Calculated properties

Q: What does DFT-r2SCAN give for Zn at the Σ9 (221)[1-10] symmetric tilt grain boundary in bcc Mo (one solute atom per 0.89 nm²) (remark: not checked against measurements)?
A: The solute segregation energy at the fracture surface, lowest-energy site of both surfaces, relative to a substitutional site in bulk Mo (negative means attraction to the surface) is -1.61 eV.